When the reaction HfCl4 → HfCl3* + Cl* at a full inhibitor layer of benzoic acid (bound by PhCOOH + OH* → C7H5O2* + H2O; 5.0 per nm²) on amorphous HfO2 with 6.7 OH per nm² (1.19 nm² cell) is calculated with rev-vdW-DF2//r2SCAN+rVV10 (remark: not checked against measurements; a higher saddle may lie on the way; one patch of a glass that a learned potential made), the transition-state energy (relative to the separated reactants) is 2.53 eV, the activation barrier (from the adsorbed state) is 2.91 eV and the shift of the transition-state energy by the inhibitor (inhibited less uninhibited surface, each at its best site) is 4.29 eV.
When the reaction Ru(tmm)(CO)3 → Ru(tmm)(CO)2* + CO* (Ru(tmm)(CO)3 = tricarbonyl(trimethylenemethane)ruthenium) at a full inhibitor layer of methanesulfonic acid (bound by MeSO3H → CH3SO3* + ½ H2; 5.6 per nm²) on pristine TiN(100) (slab cell with a surface area of 1.78 nm²) is calculated with rev-vdW-DF2//r2SCAN+rVV10 (remark: not checked against measurements; a surface atom is drawn up, over an unknown barrier; from a constrained structure, not a true saddle; its electronic state is in doubt), the transition-state energy (relative to the separated reactants) is 5.87 eV, the activation barrier (from the adsorbed state) is 6.21 eV and the shift of the transition-state energy by the inhibitor (inhibited less uninhibited surface, each at its best site) is 6.17 eV.
We ran rev-vdW-DF2//r2SCAN+rVV10 on the reaction [C4H9S]* + Ru(PhEt)(Et-chd) → [C4H9S]Ru(PhEt)* + Et-chd (Ru(PhEt)(Et-chd) = (1-ethyl-1,4-cyclohexadiene)(ethylbenzene)ruthenium) at a full inhibitor layer of butanethiol (bound by BuSH → C4H9S* + ½ H2; 6.1 per nm²) on clean Cu(111) (slab cell with a surface area of 1.48 nm²) (remark: not checked against measurements; from a constrained structure, not a true saddle; its electronic state is in doubt) and found that its transition-state energy (relative to the separated reactants) is 7.47 eV and its activation barrier (from the adsorbed state) is 8.03 eV.
We ran r2SCAN+rVV10 on the reaction Hf(MeCp)2Me2 → C14H19Hf* + H* (by C-H scission; Hf(MeCp)2Me2 = dimethylbis(methylcyclopentadienyl)hafnium) at a full inhibitor layer of aniline (bound by aniline → C6H6N* + ½ H2; 1.9 per nm²) on clean Ru(0001) (slab cell with a surface area of 1.57 nm²) (remark: not checked against measurements) and found that its transition-state energy (relative to the separated reactants) is -0.65 eV, its activation barrier (from the adsorbed state) is 0.39 eV, its shift of the transition-state energy by the inhibitor (inhibited less uninhibited surface, each at its best site) is 2.07 eV and its reaction energy (from the separated reactants to the adsorbed products) is -1.42 eV.